Simulation summary

hexagonal titanium niobium aluminum carbide (TiNbAlC) (P63mc, no. 186), spin-orbit: if heavy / linear response in r2SCAN / λ: 0.22
tetragonal barium niobium oxide (BaNb7O9) (P4/mmm, no. 123) / linear response in r2SCAN / λ: 0.30
CaYIn (P63/mmc) / linear response in r2SCAN / λ: 0.08
hexagonal zirconium tin nitride (Zr2SnN) (P63/mmc, no. 194) / linear response in r2SCAN / λ: 0.529